Simulation summary

| crystal | symmetry | method | color coordinate L* | a* | CIELAB yellow-blue coordinate b* | C* value in CIELAB color space |
|---|---|---|---|---|---|---|
| CaRh₄In₈ | I4/mmm | r²SCAN | 74 | 4 | 7 | 8 |
| Ca₂MgNi₄As₃ | P4̄m2 | r²SCAN | 75 | 2 | 13 | 13 |
| LaZnGa₄ | P6/mmm | r²SCAN | 86 | 0.00 | 4 | 4 |
| Y4RuAg | F-43m | r²SCAN | 81 | -3 | -2 | 3 |
| Mg2Ir2Zn3 | C2/m | r²SCAN | 78 | -3 | 7 | 8 |
| Ga₈Al₃ | C2/m | r²SCAN | 98 | 0.00 | 0.00 | 0.00 |
| Fe₃Rh₄Si | I4/mmm | r²SCAN | 78 | 1 | -2 | 2 |
| YZnGa | Imm2 | r²SCAN | 72 | 9 | 4 | 9 |